First-principles data

Within r2SCAN+rVV10, a top Hf atom (originally bonded to 4 O and 3 Cl) carrying 3 hfac (the surface has 3 Cl fewer) on Cl-terminated (1̄11) surface of monoclinic HfO₂ with 9.2 Cl atoms per nm² (simulation cell with a 1.31 nm² cross-section parallel to the surface) (remark: a state may be metastable; crowded by its periodic images; includes the strain of a crowded layer) is found to have a q_Bader(Hf) of 2.75 e, a total net charge on the ligands (Bader) of -2.11 e, an outward shift of the Hf atom of 4.34 Å, a shortest hafnium–surface bond length of 2.44 Å and a remaining surface coordination of the Hf atom, ligands excluded of 1.